| Crystal | Symmetry | System | Method | Remark | Result |
|---|---|---|---|---|---|
| Hg1 S8 Zn7 | Cm | neutral Vac$_\text{Zn}$ (site 4 of 7), periodic cell with 32 atoms | DFT-LDA | - | theoretical widest band gap in the vicinity of the Fermi level 1.396 eV; theoretical HOMO-LUMO energy gap ΔE$_{HL}$ 0.000 eV |
| Ge1 Ni1 Pt5 Si2 (010) | Amm2 | film 11.5 angstroms in thickness | DFT (PBEsol) | - | density of states within about 0.2 eV of the Fermi energy 0.285 states/eV per atom |
| F6 Ta1 Tl1 | R$\bar{3}$m | neutral Ta$_\text{i}$, periodic cell with 24 atoms | r2SCAN meta-GGA | - | M$_{tot}$ per cell 1 μ_B; maximum local spin moment 0.370 μ_B |
| Ag2 Ir13 Ta12 | Cm | closely spaced impurity pair | r2SCAN meta-GGA | doubtful: the cells may differ in a second way, such as a distortion that only some of them made, so their differences needn't come from the stated change | energy of the pair relative to the two isolated defects -0.240 eV |